RPBE on r²SCAN+rVV10 geometries predicts that lone Nb atom on a substrate-free pristine 1T-PtSe<sub>2</sub> single layer (remark: not checked against measurements; may not be converged) has a barrier to pass through the sheet from where it lands of 1.03 eV.